Simulation summary

r2SCAN run on iridium dioxide [P42/mnm], Re in solid solution, chemical potentials bounded by the elemental phases or spontaneous vacancy formation, competing compounds not considered (remark: this method missed its lab check; this route is in doubt) finished: activation energy for Ir-vacancy-mediated diffusion at equilibrium under Ir-rich conditions, referenced to the most stable site = 8.16 eV, activation energy for Ir-vacancy-mediated diffusion at equilibrium under O-rich conditions, referenced to the most stable site = 5.30 eV